First-principles data

vdW-DF3-opt2 run on Be₃CdZn₃Se₇ [#160] (remark: doubtful: it includes the strain energy of another functional's geometry) finished: formation energy = -0.66 eV/atom
HSE06 run on Ba₂TiS₂Te₂ [#139] (remark: doubtful: it includes the strain energy of another functional's geometry) finished: formation energy = -1.77 eV/atom
PBEsol run on Y2Mn4SnSi3 [Amm2] finished: formation energy = -0.52 eV/atom
TPSS run on Ag₄Cu₃AuSb₄ [#121] (remark: doubtful: it includes the strain energy of another functional's geometry) finished: formation energy = 0.05 eV/atom
r²SCAN run on Li2MgC2O6 [R-3m] finished: formation energy = -2.01 eV/atom
PBEsol run on LaLu₂Cu [#99] finished: formation energy = -0.03 eV/atom
HSE06 run on Ca₂SbI [#166] finished: formation energy = -1.42 eV/atom
r²SCAN run on Sn₂Ge₃ [#74] finished: formation energy = 0.06 eV/atom
PBEsol run on EuNiZnAl2 [I4mm] finished: formation energy = -0.42 eV/atom
MACE-MPA-0 (machine-learned potential) run on Na₂Li₂TiO₄ [#12] finished: formation energy = -2.31 eV/atom
SOGGA11 run on Hf₃ScAg₄ [#107] finished: formation energy = -0.13 eV/atom
PBEsol run on CaHfGeO₅ [#15] finished: formation energy = -2.82 eV/atom
HSE06 run on TiTaCu₂Ge₄ [#99] (remark: doubtful: it includes the strain energy of another functional's geometry) finished: formation energy = -0.31 eV/atom
AM05 run on Fr₂NaScBr₂Cl₄ [#139] finished: formation energy = -1.92 eV/atom
LAK run on MgCd₃STe₃ [#6] (remark: doubtful: it includes the strain energy of another functional's geometry) finished: formation energy = -0.76 eV/atom
HSE06 run on Pb₃Si₅ [#8] finished: formation energy = 0.34 eV/atom